Al₄In₂N₅As [P3m1, #156], Pb_{In} (site 2 of 2), 1 in 8 by HSE12 (remark: doubtful) => total spin moment per cell 0.500 Bohr magnetons, largest local spin magnetic moment μ_spin 0.165 Bohr magnetons
V₂Ba₃O₈ [R3̄m, #166], Al_{V}, 1 in 4 by DFT-r2SCAN => total spin moment per cell 2 Bohr magnetons, largest local spin magnetic moment μ_spin 0.602 Bohr magnetons
CuK₃C₄N₄ [R3c, #161], As_{C} (2-fold site), 1 in 8 by mTASK => total spin moment per cell 1 Bohr magnetons, largest local spin magnetic moment μ_spin 0.422 Bohr magnetons
Ga₂In₄PAs₅ [C2, #5], Ti_{In} (next to 3 As and 1 P), 1 in 12 by DFT-r2SCAN => total spin moment per cell 1 Bohr magnetons, largest local spin magnetic moment μ_spin 0.823 Bohr magnetons
Li₄OBr₂ [I4/mmm, #139], Mg_{Li} (10-fold site), 1 in 36 by DFT-r2SCAN => total spin moment per cell 1 Bohr magnetons, largest local spin magnetic moment μ_spin 0.074 Bohr magnetons
AlFeF₆ [P3̄1c, #163], Fe_{Al}⁰, 48-atom cell by DFT-PBEsol (remark: doubtful: two programs disagree under PBEsol) => total spin moment per cell 35 Bohr magnetons
Ba3Ti2MnO9 [P-3m1], neutral Ti vacancy, 30-atom cell by DFT-r2SCAN (remark: doubtful: the moment doesn't fit the electron count, so bands are partly filled on this k-mesh) => total spin moment per cell 6.37 Bohr magnetons, largest local spin magnetic moment μ_spin 2.551 Bohr magnetons
NbTaK₂O₆ [Imm2, #44], V_{O}⁰ (site 1 of 3), 30-atom cell by r²SCAN+D3(BJ) (remark: doubtful: the moment doesn't fit the electron count, so bands are partly filled on this k-mesh) => total spin moment per cell 0.868 Bohr magnetons, largest local spin magnetic moment μ_spin 0.067 Bohr magnetons